[DFT-r2SCAN] monoclinic tristrontium tungstate (Sr₃WO₆) (P2₁/c), (001) face, O-terminated, with O and SrW beneath, from the bulk band edges: conduction band minimum below the vacuum level = 2.09 eV
[r²SCAN+rVV10 with HSE06 band edges] hexagonal barium monotelluride (BaTe) (P6₃/mmc), point defect Vac_Te, in the growth that favours it most (remark: further charges may be stable): formation energy with the Fermi level at midgap = -0.20 eV
[r²SCAN with HSE06 band edges] Ca4Al2Si2O11 (C2), interstitial H, in the growth that favours it most: formation energy with the Fermi level at midgap = 1.65 eV
[DFT-r2SCAN] orthorhombic iridium(IV) fluoride (IrF₄) (P2₁2₁2₁), neutral point defect Vac_F, site 4a at 0.03 0.86 0.74, F-rich (remark: Another defect let the crystal relax to a form that is 10 meV per atom lower, so the crystal is unstable at 0 K, and these numbers are for the undistorted form): formation energy before relaxation = 3.38 eV, total magnetic moment change ΔM = 1 Bohr magnetons
[r²SCAN with HSE06 band edges] orthorhombic NaCuZrS₃ (Cmcm), point defect Vac_Cu, in the growth that favours it most: formation energy in the +1 charge state with the Fermi level at the valence band maximum = 1.17 eV, formation energy in the 0 charge state with the Fermi level at the valence band maximum = 1.05 eV, formation energy in the -1 charge state with the Fermi level at the valence band maximum = 1.06 eV
[r²SCAN with HSE06 band edges] clinoenstatite (magnesium metasilicate), point defect Vac_Si, site 4e at 0.46 0.16 0.25, in the growth that favours it most (remark: further charges may be stable): formation energy with the Fermi level at midgap = 4.90 eV
[DFT-r2SCAN] MgHf2Pt2 (P4/mbm), (100) surface, ending in Pt over Hf: electron work function = 4.29 eV
[DD-RSH-CAM] monoclinic Hf₂RhIrAs₂ (Pm), point defect C_As, site 1b at 0.12 0.5 0.88 (remark: further charges may be stable): (1+/1-) level relative to the valence band maximum = 0.12 eV, (1+/1-) level's depth below the conduction band minimum = 0.36 eV
[DFT-r2SCAN] Sc2GeTe (P63/mmc), neutral Sc vacancy, Sc-rich: formation energy before relaxation = 4.46 eV
[DFT-r2SCAN] A15 Ti3Ir (Pm-3n), neutral Ir vacancy, Ir-rich: formation energy E_f = 5.13 eV
[DFT-r2SCAN] monoclinic YBiO₄ (C2/c), (110) face, O-terminated, with Y beneath, from the bulk band edges: ionization potential (IP) = 5.80 eV
[DFT-r2SCAN] monoclinic gallium sesquioxide, Mg_Ga-F_O pair: lowest energy found at a separation of 3.53 Å relative to the nearest-neighbor pair (charge state 0) = 0.35 eV, lowest energy found at a separation of 3.65 Å relative to the nearest-neighbor pair (charge state 0) = 0.43 eV, lowest energy found at a separation of 4.4 Å relative to the nearest-neighbor pair (charge state 0) = 0.42 eV
[DFT-r2SCAN] tetragonal strontium pernitride (SrN₂) (I4/mmm), (110) face, SrN₂-terminated, with SrN₂ beneath: surface energy = 0.45 J/m²
[r²SCAN with HSE06 band edges] orthorhombic CdZn₃O₄ (Pmn2₁), point defect Cd_Zn, site 4b at 0.25 0.34 0.5, in the growth that favours it most: formation energy with the Fermi level at midgap = 0.37 eV
[DFT-HSE06] antifluorite dimagnesium silicide, point defect Li_Mg: (0/1-) level relative to the valence band maximum = 0.03 eV, (0/1-) level's depth below the conduction band minimum = 0.54 eV
[DFT-r2SCAN] hexagonal SrHg₃ (P6₃/mmc), (0001) face, SrHg₃-terminated, with SrHg₃ beneath: electron work function = 3.52 eV
[r²SCAN with HSE06 band edges] cubic boron monoarsenide (F4̄3m), point defect Al_B, in the growth that favours it most: formation energy in the 0 charge state with the Fermi level at the valence band maximum = 2.09 eV
[DFT-r2SCAN] juangodoyite Na₂Cu(CO₃)₂ (P2₁/c), (102) face, NaO-terminated, with O beneath: energy of occupied surface states above the valence band maximum = 0.30 eV, direction-averaged surface stress (tensile positive) = 0.1 N/m
[DFT-r2SCAN] periclase (magnesium monoxide), Vac_Mg-N_O pair (remark: N_O–v_Mg can rearrange into a lower defect): metastable (1+/0) level relative to the valence band maximum = 1.62 eV, metastable (0/1-) level relative to the valence band maximum = 0.55 eV
[r²SCAN with HSE06 band edges] tetragonal BaSm₂PtO₅ (P4/mbm), point defect F_O, site 2b at 0 0 0.5: number of unpaired electrons (q = +1) = 0.00, number of unpaired electrons (q = 0) = 1, number of unpaired electrons (q = -1) = 0.00
[DFT-HSE06] Cu₂CdGeTe₃.₆Se₀.₄ (I4̄2m), disordered solid solution: calculated band gap including spin-orbit coupling = 0.53 eV, calculated E_g bowing factor = 0.38 eV, bowing parameter b (with SOC) = 0.67 eV
[r²SCAN with HSE06 band edges] monoclinic Y₂OS₂ (P2₁/c), point defect Nd_Y, site 4e at 0.36 0.55 0.25, in the growth that favours it most: formation energy in the +1 charge state with the Fermi level at the valence band maximum = 0.20 eV, formation energy in the 0 charge state with the Fermi level at the valence band maximum = 0.29 eV
[DFT-r2SCAN] tetragonal Ag₂Zn (I4/mmm), (001) face, Ag-terminated, with Zn beneath: surface energy = 0.98 J/m²
[r²SCAN+U] rhombohedral CuCoO₃ (R3̄), (011̄2) face, terminated by 2 O, with CuCo beneath: energy of occupied surface states above the valence band maximum = 0.18 eV, unoccupied surface-state depth (E_c − E_ss) = 0.54 eV, direction-averaged surface stress (tensile positive) = 3.6 N/m